1. Al2Ti (Cmmm), Ti_Al, Al at 2d, with b > a: RPBE (remark: it's magnetic in only some functionals) local magnetic moment of the Ti defect atom along the cell's 0.00 μB
2. Ag (silver) (Fm-3m), Ti_Ag: RPBE (remark: it's magnetic in only some functionals) local magnetic moment of the Ti defect atom along the cell's 1.32 μB